Simulation summary

Within hybrid DFT (HSE06), Au_{Sn} in tetragonal rutile tin dioxide (charge 0, spin 1/2, about C2h symmetry, nucleus: Sn with 6 O at 2.01 to 2.07 Å, 3.22 Å from the atom with the most spin, mean of 2 alike) (remark: the isotropic part lacks core polarization) is found to have a principal ¹¹⁹Sn hyperfine value (smallest in size) of 130 MHz, a principal ¹¹⁹Sn hyperfine value (middle in size) of 148 MHz and a principal ¹¹⁹Sn hyperfine value (largest in size) of 150 MHz.